{"formula": "CICO adsorbed on the Ru(0001) surface", "xc": "rev-vdW-DF2", "remark": "some starts fell apart, so it may be short-lived", "net atoms-in-molecules (AIM) charge of the adsorbate [e]": -0.52, "Δφ on adsorption at 1.02 nm² per adsorbate [eV]": -0.28, "highest harmonic wavenumber of the adsorbate [1/cm]": 2175}
{"formula": "Mo((CH3)3CN)(N(CH3)2)2 adsorbed on Mo(321)", "xc": "rev-vdW-DF2", "net atoms-in-molecules (AIM) charge of the adsorbate [e]": -1.18, "Δφ on adsorption at 1.67 nm² per adsorbate [eV]": -0.90, "highest harmonic wavenumber of the adsorbate [1/cm]": 3006}